Calculated properties

[HSE12s] FeGaO4 (I41md), +1.6% equibiaxial strain in (001), other strain components zero: largest single-site spin moment (m_max) = 3.326 Bohr magnetons
[WC] CrAlF6 (P4/mmm), magnetic ordering: 120° spiral: largest single-site spin moment (m_max) = 2.688 Bohr magnetons, relative energy (ferromagnetic start = 0) = -43.38 meV per Cr atom
[TASK] Mg4MnCd3S4Te4 (Cm): largest single-site spin moment (m_max) = 4.544 Bohr magnetons
[mBJ] RbCrTe2O8 (P-3): largest single-site spin moment (m_max) = 2.733 Bohr magnetons
[MN15] C14H16Cu2N8S4 (P-1), at 2 GPa: largest single-site spin moment (m_max) = 0.496 Bohr magnetons
[PBEsol+U+SOC] RbPrS2 (R-3m), under biaxial strain of +0.75% in the (0001) plane: largest single-site spin moment (m_max) = 1.868 Bohr magnetons, maximum absolute local orbital moment = 1.114 Bohr magnetons
[HSEsol] MnSb (Cmcm): largest single-site spin moment (m_max) = 3.825 Bohr magnetons; vs lab value: MnSb (P63/mmc): ordered moment = 3.3 μB (powder, for Mn, 293 K, form factor extrapolated to H = 0, neutron diffraction)
[HSE06] NaFeH3 (P63/mmc), ↑↑↓↓ spin order: largest single-site spin moment (m_max) = 0.000 Bohr magnetons
[PBEsol+U] CaMnF6 (R-3): largest single-site spin moment (m_max) = 2.851 Bohr magnetons
[HSE06] Pu2O2S (P-3m1), +1.6% uniaxial deformation along [0001]: largest single-site spin moment (m_max) = 4.956 Bohr magnetons, E(ε) − E(0) = 1.876 meV per atom, tension-positive uniaxial stress = 2.152 GPa
[r2SCAN+rVV10] MnI3 (P63/mcm), parallel spin configuration: largest single-site spin moment (m_max) = 4.060 Bohr magnetons
[PBEsol] Cs2PuO2Br4 (C2/m): largest single-site spin moment (m_max) = 2.351 Bohr magnetons